Calculated properties

DFT (PBEsol) run on Ti (P63/mmc), randomly placed interstitial C atoms, 6.2 per 100 lattice sites finished: shortest C–C distance = 2.97 Å, closest C···Ti contact = 2.06 Å, shortest Ti–Ti distance = 2.76 Å
DFT (PBEsol) run on TaN (Fm-3m, No. 225), randomly placed C atoms on N sites, 5.8 per 100 lattice sites, or 12% of the N sites (remark: the perfect host distorts too) finished: shortest C–C distance = 3.01 Å, closest C···N contact = 2.92 Å, closest C···Ta contact = 2.12 Å, shortest N–N distance = 2.83 Å, closest N···Ta contact = 2.10 Å, shortest Ta–Ta distance = 2.77 Å